Calculations on V_O defect in a stack of m-HfO₂(010) sandwiched between TiN(001) electrodes, with added O at an areal density of 3.7 nm⁻² (interface #1, 2.0 Å from the electrode's outermost atomic layer, first shell of 2 Hf and 1 Ti, 9.4×10¹³/cm²) with r2SCAN (remark: one site in one model; only metastable here) yield a number of electrons transferred from the defect to the electrode (Bader) of 0.95 and a shortest Hf-Hf distance across the vacancy of 3.71 Å.